HSE06 run on Al1 Ga1 S2 Se2 Zn1 (space group P222, No. 16) (remark: doubtful: it includes the strain energy of another functional's geometry) finished: energy of mixing from ZnGa2Se2S2 and ZnAl2Se2S2 in the P-42m structure = 1.102 meV/atom
MS1 run on Zn2AlGa3Se4S4 (space group P222) finished: energy of mixing from ZnGa2Se2S2 and ZnAl2Se2S2 in the P-42m structure = -11.24 meV/atom